DFT results

[rev-vdW-DF2//r²SCAN+rVV10] clean (100) surface of TiN, MoO2Br2 adsorbed on a full inhibitor layer of aniline (bound by aniline → C6H6N* + ½ H2; 4.5 per nm²), less one molecule per cell,, lateral cell area: 1.78 nm² (remark: not checked against measurements): adsorption energy for molecular (undissociated) adsorption, negative if favourable = -3.39 eV
[rev-vdW-DF2//r²SCAN+rVV10] bare Ru(0001) slab, MoO2Cl2 adsorbed on a full inhibitor layer of aniline (bound by aniline → C6H6N* + ½ H2; 1.9 per nm²), less one molecule per cell,, lateral cell area: 1.57 nm² (remark: not checked against measurements): adsorption energy for molecular (undissociated) adsorption, negative if favourable = -2.61 eV
[r²SCAN+rVV10] amorphous SiO₂ film surface with an areal OH density of 4.1/nm², tetrakis(dimethylamido)hafnium adsorbed on a full inhibitor layer of 1,3-dimethylimidazol-2-ylidene (bound by IMe + H* → C5H9N2*; 0.7 per nm²), lateral cell area: 1.45 nm² (remark: not checked against measurements; includes a rearrangement of the surface; one patch of a glass that a learned potential made; the slab has a lower form): adsorption energy for molecular (undissociated) adsorption, negative if favourable = -1.41 eV
[r²SCAN+rVV10] bare W(110) slab, methoxo(methyl)bis(methylcyclopentadienyl)hafnium adsorbed on a full inhibitor layer of trimethoxy(propyl)silane (bound by Si(nPr)(OMe)3 → SiC5H13O2* + CH2O* + ½ H2; 2.0 per nm²), less one molecule per cell,, lateral cell area: 1.48 nm² (remark: not checked against measurements; the reference layer relaxed to a lower form): adsorption energy for molecular (undissociated) adsorption, negative if favourable = -1.93 eV